Simulation summary

r2SCAN+rVV10//rev-vdW-DF2 run on adsorbed SiH₃Cl on Si-terminated TaSi₂(101̄2) carrying 6.5 pre-adsorbed I per nm², 1.53 nm² cell (remark: a rough estimate, and no saddle; the path's top lies elsewhere) finished: penetration barrier through the adlayer, relative to the gas-phase molecule = 1.23 eV